Computed values

Q: What does r²SCAN give for SbScO$_3$ [R3m]?
A: The median energy of optical transitions is 7.399 eV.

Task: estimate the GGA-PBEsol result for K$_3$SF [Pm-3m].
Answer: median energy of optical transitions 5.720 eV

Task: estimate the GGA-PBEsol result for paratellurite (tellurium(IV) oxide).
Answer: median energy of optical transitions 5.529 eV

Task: estimate the B1WC result for silver indium ditelluride (AgInTe$_2$) [Pna2$_1$].
Answer: median energy of optical transitions 4.409 eV

Q: What does BEEF-vdW give for thortveitite-type Sc2Ge2O7 [C2/m]?
A: The median energy of optical transitions is 8.068 eV.

Task: estimate the r²SCAN result for bismuth(III) fluoride (BiF$_3$) [P6$_3$/mmc] (at 2.5 GPa).
Answer: median energy of optical transitions 8.383 eV

Task: estimate the r²SCAN result for ZnSb$_2$SeSCl$_2$ [Cm].
Answer: median energy of optical transitions 4.553 eV

Task: estimate the GGA-PBEsol result for β-silver aluminium oxide (-1% biaxial strain in the (001) plane).
Answer: median energy of optical transitions 7.204 eV, ΔE vs. the undeformed cell 1.371 meV atom⁻¹ and mean in-plane stress σ$_∥$ (positive = tensile) -1.548 GPa

Task: estimate the r²SCAN result for HfTi3O8 [P422].
Answer: median energy of optical transitions 6.356 eV

Q: What does r2SCAN+D3(BJ) give for TiSeS4 [P2/m] (-3.6% biaxial strain in the (100) plane)?
A: The median energy of optical transitions is 2.582 eV, the ΔE vs. the undeformed cell is 31.45 meV atom⁻¹ and the mean in-plane stress σ$_∥$ (positive = tensile) is -7.146 GPa.

Task: estimate the GGA-PBEsol result for tetragonal Y2SiCrO8 [I-4] (at 4 GPa).
Answer: median energy of optical transitions 4.917 eV

Task: estimate the GGA-PBEsol result for Y5AgSe8 [I-4] (+3.38% shear strain between [001] and [100]).
Answer: median energy of optical transitions 3.973 eV, ΔE vs. the undeformed cell 2.383 meV atom⁻¹ and τ$_{shear}$ 1.001 GPa